Simulation summary

Task: estimate the r2SCAN+rVV10 result for RuO4 adsorbed on a full inhibitor layer of isopropanol (bound by iPrOH → C3H7O* + ½ H2; 3.4 per nm²), less one molecule per cell, on clean (111) surface of copper (A = 1.48 nm² per cell) (remark: the inhibitors move aside, over an unknown barrier).
Answer: shortest distance from the molecule's O to the surface's Cu 1.95 Å, height of the precursor's Ru above the undisturbed layer's top heavy atom -0.8 Å and net Bader charge of the adsorbed molecule -2.07 e